Na2CoSnO4 [P2/m]
functional: SOGGA
largest spin moment on one atom: 2.559 μB

Na2Fe2OTe2 [#139]
functional: HSE06 hybrid DFT
largest spin moment on one atom: 3.537 μB

V4SiSe8 [F-43m]
functional: HSE06 hybrid DFT
largest spin moment on one atom: 1.327 μB

Sc3VO4Br4 [#42], P = 6 GPa
functional: rVV10
largest spin moment on one atom: 1.560 μB